{"formula": "underdense amorphous InGaZnO₄ of density 5.24 g/cm³", "case": "In atom (neighbours O at 2.11, 2.16, 2.19 and 2.29 Å; H at 1.77 Å; nearest metal Zn at 3.12 Å; 1.77 Å from the defect) at interstitial H (charge -1; as H on metal; nearest metals In at 1.8 Å, In at 2.9 Å, Zn at 3.3 Å, In at 3.4 Å and Zn at 3.5 Å)", "xc": "r2SCAN", "remark": "not checked against measurements; a learned potential made the glass; usually not the lowest form at this charge; without the cell's charged background, about 0.2 eV higher per unit of positive charge; with the core hole its sign may differ", "initial-state indium 1s core-electron binding energy minus its mean value in the film without defects [eV]": -0.08, "In 1s binding energy shift in the initial-state approximation, relative to the same atom without the defect [eV]": -0.53}